Simulation summary

| Compound | Symmetry | System | expt. | Method | Remark | Result |
|---|---|---|---|---|---|---|
| film of hexagonal AlN (101̄0) on α-B₆O (101̄1), fit 2 | - | - | - | r2SCAN+rVV10 | - | work of separation 2.69 J/m²; shortest distance across 1.59 Å; interface dipole -1.22 eV |
| BiGaO₃/NaSbO₃ grown on SrTiO₃(001) | - | - | - | a dielectric-dependent hybrid+SOC | this method failed a lab check: barrier for electrons | electron barrier from the first layer into the second -1.57 eV |
| film of cubic Ir (111) on tetragonal ZrO₂ (101) | - | - | - | r2SCAN+rVV10 | this method failed a lab check: work of separation | work of separation 1.58 J/m² |
| ErPt6Ga | P4/mmm | partner: Cu(001) | - | r2SCAN+rVV10 | - | work of adhesion to Cu(001) by r2SCAN+rVV10 3.82 J/m²; wetting ratio with Cu(001) by r2SCAN+rVV10 0.93 |
| film of cubic NaCl (100) on sulvanite-type Cu₃VSe₄ (100) | - | - | - | r2SCAN+rVV10 | - | shortest distance across 2.43 Å |
| film of tetragonal MoSi₂ (101) on tetragonal BPO₄ (100) | - | - | - | r2SCAN+rVV10 | this method failed a lab check: work of separation | work of separation 0.203 J/m² |
| NbW₉ intermetallic | #166 | (0001) surface plane | - | r2SCAN | - | work function 3.68 eV |
| V (110) coating on Al-terminated LiAlO₂ (101) (γ-LiAlO2 type) | - | - | - | r2SCAN+rVV10 | - | spacing 1.55 Å |
| hafnium zirconium tin oxide (Hf₆ZrSnO₁₆) | #111 | - | - | r2SCAN | - | calculated band gap 4.94 eV |
| Pt3InSn | R-3m | (10-17) surface | - | r2SCAN | - | surface energy 1.18 J/m2 |
| film of hexagonal Hf (101̄1) on orthorhombic SrSnO₃ (001) | - | - | - | r2SCAN+rVV10 | - | shortest distance across 1.98 Å; interface dipole 0.472 eV |
| film of MAX-phase Ti₂AlN (0001) on hexagonal AlN (0001)A, fit 3 | - | - | - | r2SCAN+rVV10 | this method failed a lab check: work of separation | work of separation 4.70 J/m² |
| C2/c GdNbO4(110) on I4/mmm Ca4P2O(001) | - | - | - | r2SCAN+rVV10 | - | work of separation 1.24 J/m²; shortest distance across 2.21 Å; interface dipole -1.54 eV |
| tantalum boride (TaB) | #194 | - | TaB (Cmcm): density = 14.3 g/cm³ (given as specific gravity) | r2SCAN | - | density 13.67 g/cm³; cohesive energy 7.76 eV/atom; states at Fermi level 0.211 per eV per atom |
| film of cubic Sc₂O₃ (100) on rhombohedral Al₂O₃ (011̄2) | - | - | - | r2SCAN+rVV10 | - | work of separation 1.64 J/m²; shortest distance across 1.72 Å; interface dipole -1.18 eV |
| NaSi₂N₃ | #144 | - | - | HSEsol | - | net magnetic moment 0.00 μB/atom |